Calculated properties

At the HSE06 level, Mg substituting for Cu in CaCu2O3 (#59) (1 in 16) (remark: doubtful: it includes the strain energy of another functional's geometry) shows a substitution energy E_sub of -3.69 eV.